Simulation summary

Formula	Symmetry	Theory	Calculated minimum vertical gap between the valence and conduction bands [eV]
WO5Te	P-1	HSE06	4.31
BeK4Sb2	R-3m	HSE06	1.63
ThBaO3	R3c	r2SCAN	4.47
BaCsCl3	P4/nmm	HSE06	6.60
Cr3Be4O13	P-4	HSE06	4.29
K2GeTeS2	C2/m	r2SCAN+rVV10	1.82
Mg2NaPBr2	P-3m1	HSE06	3.38
BaN2H4	C2/m	r2SCAN	2.83